Calculated properties

Ir2AuZn3 (P4/mmm), (110) surface, 8.7 Å film by HISS (remark: doubtful: it includes the strain energy of another functional's geometry) → surface energy 1.75 J/m²
MoSSe (Pmma), sheet, 1L by LDA → electron affinity 4.34 eV
Ag$_2$Ca$_3$F$_8$ (P2/m), (001) surface, 9.6 Å thin film by LDA → ionization potential 6.51 eV
Co$_3$CrMg$_2$S$_8$ (R$\bar{3}$m), tin dopant on a cobalt site, 1 of 6 replaced by PBEsol+DMFT (remark: not the ground state) → largest lasting moment of a d shell in the paramagnet 3.076 μB, largest instantaneous moment of a d shell 3.288 μB
Ag$_2$SiTe$_3$ (P2$_1$/c), neutral missing silver atom (site 1 of 2), vs. pure elements, 24 atoms/cell by HSE06 (remark: doubtful: it includes the strain energy of another functional's geometry) → defect formation energy 0.75 eV
Sr2Pd4P3 (I-4m2), (100) surface, 4.2 Å film by r²SCAN+rVV10 → density of states within about 0.2 eV of the Fermi level 0.475 states/eV per atom
Au$_5$Pd$_2$Zn (Pbam), gallium dopant on a gold site (site 3 of 3), 1 of 20 replaced by MACE-MPA-0 (machine-learned potential) → substitution energy -0.74 eV
Ga$_2$MgTe$_4$ (I$\bar{4}$2m) by r²SCAN → mean electron mass 0.14 electron masses